Crystal, Symmetry, Case, Theory, Remark, Magnetic moment [μB/atom]
Cr-Ir compound CrIr5, "Cmmm, no. 65", parallel (FM) spin order, MS-PBEl, -, 0.17
ordered Sc2MnFeSi1.5Ge0.5, "Pm, no. 6", under biaxial strain of +3% in the (010) plane, DFT-PBEsol, -, 0.39
Cr-Al compound CrAl, "Cmcm, no. 63", -, DFT-r2SCAN, -, 1.39
ordered Hf0.5Ti0.5CrN, "Pm, no. 6", sheared by +0.75% between the [100] and [010] axes, DFT-PBEsol, -, 0.16
niobium vanadium bromide (NbVBr6), "P-31m, no. 162", -, MS0, -, 0.25
Nb-W-Co-Ni compound Nb4W2CoNi, "R-3m, no. 166", under biaxial strain of -1% in the (0001) plane, optPBE-vdW, -, 0.10
Fe-Mn-Ni compound FeMn3Ni3, "P1, no. 1", -, DFT-PBEsol, -, 0.00
manganese tungsten boride (MnWB), "P4/mbm, no. 127", -, HISS, doubtful, 1.31
Ti-Fe-In compound Ti2Fe2In, "P4/mbm, no. 127", -, DFT (LDA), -, 0.48
U2PtC2, I4/mmm, -, DFT-r2SCAN, -, 0.65
manganese aluminum germanide (MnAl2Ge), "Cmcm, no. 63", under biaxial strain of -1.5% in the (010) plane, DFT-r2SCAN, -, 0.21
Zr-Cr-Rh compound Zr2CrRh, "Cmmm, no. 65", -, DFT-PBEsol, -, 0.19
Nb-Ni compound NbNi8, "I4/mmm, no. 139", -, DFT-PBEsol, -, 0.07
Mn2Hf2CSi2, "I4/mmm, no. 139", -, DFT-HSE06, -, 1.06
Hf3Cr2C2N3, "R3m, no. 160", -, DFT-r2SCAN, -, 0.44
Mn-Pd-Ag compound MnPd4Ag, "P-1, no. 2", -, DFT-r2SCAN, -, 0.00
FePt6Hg, P4/mmm, -, DFT-PBEsol, -, 0.52
Cu2MnSiSSe3, Cm, -, PBE0, -, 0.62
sodium manganese arsenide (NaMnAs), "P4/nmm, no. 129", pressurized to 4.5 GPa, BLYP, -, 0.67
LaCrCl2F4, I4/mmm, +2% biaxial strain in the (001) plane, HSE12s, -, 0.38
USiS, "P4/nmm, no. 129", under biaxial strain of +2.4% in the (001) plane, PBEsol+SOC, -, 0.45
MnAg2, C2/m, +1.5% biaxial strain in the (010) plane, mBEEF, -, 0.00
Co-Pt-Ni compound Co2PtNi, "Pmmm, no. 47", -, DFT-HSE06, -, 1.30
RePtSe2Te2, "P-3m1, no. 164", -, r2SCAN+rVV10, -, 0.27